First-principles data

- m-HfO₂, Co interstitial (Coᵢ), total spin moment of 0 μB in the -1 charge state and 1 μB in the -2 charge state: DFT-HSE06 (remark: a lower electronic state was found; one charge is never the lowest (negative U); such values missed their lab check) reorganization energy in charge state -1, from the optimized geometry of charge state -2 3.23 eV